Calculated properties

cubic NH4Cl (P-43m) was studied in MS2, where its atomic volume equals 9.4 Å³/atom.

tetragonal BaWO4 was studied in SCAN, where its atomic volume equals 16.7 Å³/atom.